Simulation summary

With DFT-LDA, we obtain for Ga2NSb in Cm (remark: doubtful: it includes the strain energy of another functional's geometry) an energy of formation of -0.08 eV/atom.
Calculations on zinc-blende mercuric oxide with MACE-MPA-0+D3(BJ) (machine-learned potential) yield an energy of formation of -0.34 eV/atom. Measurements on HgO (Pnma) find a formation enthalpy of -90.79 kJ/mol (298 K).
With DFT (PBE), we obtain for HfSiO4 (hafnium silicate) in P2_1 an energy of formation of -3.06 eV/atom. In the lab, HfSiO4 (hafnon (zircon structure), I41/amd) shows a formation enthalpy of -2050.6 kJ/mol (298 K, drop solution calorimetry).
With MACE-MPA-0+D3(BJ) (machine-learned potential), we obtain for ε-GaTe in P-6m2 an energy of formation of -0.33 eV/atom. As measured, GaTe (C2/m) has a formation enthalpy of -78.8 kJ/mol (298 K, calorimetry).
With DFT (PBEsol), we obtain for TlAlF4 (thallium tetrafluoroaluminate) in C2/c an energy of formation of -2.99 eV/atom.
With DFT (PBE), we obtain for CaGaAlTe4 in I222 an energy of formation of -0.71 eV/atom.
With PET-OMAD-S+D3(BJ) (machine-learned potential), we obtain for Ga2SeS in R3m an energy of formation of -0.62 eV/atom.
With PET-MAD-S 1.6+D3(BJ) (machine-learned potential), we obtain for BiSbSeTe2 in R3m an energy of formation of -0.29 eV/atom.
Calculations on PdIn2 in R3m with DFT (PBE) yield an energy of formation of -0.23 eV/atom.
With DFT-LDA, we obtain for anatase titanium dioxide in I4_1/amd (started as anatase) an energy of formation of -3.40 eV/atom. As measured, it has a formation enthalpy of -939.7 kJ/mol (anatase, 298 K).
Calculations on tetragonal strontium magnesium molybdate with DFT (PBE) yield an energy of formation of -2.67 eV/atom.
Calculations on Al6N2As3Sb in P3m1 with PBEsol+D3 yield an energy of formation of -0.39 eV/atom.
With DFT (PBEsol), we obtain for Pb3HfTi2O9 in P4/mmm an energy of formation of -2.46 eV/atom.
Calculations on NaLaI4 in Pmc21 with DFT-LDA yield an energy of formation of -1.74 eV/atom.
Calculations on InGaSe2 in P-6m2 with RPBE+D3 (remark: doubtful: it includes the strain energy of another functional's geometry) yield an energy of formation of -0.58 eV/atom.
With DFT (PBEsol), we obtain for LiScO2 in R-3m an energy of formation of -3.06 eV/atom.
Calculations on Al4Bi2AsSb in P-42m with PET-OMAD-S (machine-learned potential) yield an energy of formation of -0.05 eV/atom.
With DFT (PBE), we obtain for WHf2SiO8 in Imm2 (remark: doubtful: it includes the strain energy of another functional's geometry) an energy of formation of -2.69 eV/atom.
Calculations on HgS in P63mc with DFT (PBEsol) (remark: doubtful) yield an energy of formation of -0.22 eV/atom. As measured, HgS (phase not stated) has a formation enthalpy of -58.99 kJ/mol (298 K).
Calculations on Ta3Hf4TiSi8 in Pmm2 with DFT (PBE) yield an energy of formation of -0.37 eV/atom.
With DFT (PBEsol), we obtain for Au2ZnSnTe4 in I-42m an energy of formation of -0.12 eV/atom.
Calculations on NaBiNH in R3m with rev-vdW-DF2 yield an energy of formation of 0.15 eV/atom.
With DFT (PBE), we obtain for Mo2Ir in Fm-3m an energy of formation of 0.54 eV/atom.
Calculations on HfTiN2 in Cm with r2SCAN meta-GGA yield an energy of formation of -1.97 eV/atom.
With DFT (PBEsol), we obtain for CoRh2Ni3Al6 in Pmm2 an energy of formation of -0.78 eV/atom.
With PW91, we obtain for Hf9Zr in P-6m2 (remark: doubtful: it includes the strain energy of another functional's geometry) an energy of formation of 0.01 eV/atom.
With PET-OMat-S (machine-learned potential), we obtain for cubic potassium tin iodide an energy of formation of -0.96 eV/atom.
Calculations on InGaAl2N4 in Ama2 with PET-OMat-S (machine-learned potential) yield an energy of formation of -0.81 eV/atom.
Calculations on Al3B3N4P2 in Amm2 with PBE+D3(BJ) yield an energy of formation of -0.49 eV/atom.
Calculations on WReCo2P2 in Pmn2_1 with DFT-LDA (remark: doubtful: it includes the strain energy of another functional's geometry) yield an energy of formation of -0.52 eV/atom.
With WC, we obtain for Sr2ScNbO6 in Amm2 an energy of formation of -3.28 eV/atom.
With DFT-LDA, we obtain for TiSiC2 in P6_3mc (remark: doubtful: it includes the strain energy of another functional's geometry) an energy of formation of -0.10 eV/atom.